LAK on r2SCAN geometries run on amorphous mixed oxide of indium, gallium and zinc in the atomic proportions 2:1:2, O atom (bonded to 3 In and 1 Zn; 2.61 Å from the defect) at an O vacancy holding one H (charge -1; as H on metal; the missing O was bonded to 3 In and 1 Ga; nearest metals Ga at 1.6 Å, In at 2.2 Å, In at 2.4 Å, In at 2.5 Å and Ga at 3.4 Å) (remark: such values missed their lab check; a learned potential made the glass; the structure isn't a minimum in HSE06; it may ionize in a larger cell; metals trap two of the electrons, and in HSE06 such forms are almost never as stable as charge +1) finished: ¹⁷O C_Q = -1.37 MHz